Compound  Space group  Method  Remark  Energy of formation [eV/atom]
KPbBi  P6<sub>3</sub>mc, no. 186  HSE  doubtful: it includes the strain energy of another functional's geometry  -0.29
W4TeS7  Pm  PET-MAD-S 1.6 (machine-learned potential)  doubtful: it includes the strain energy of another functional's geometry  -0.72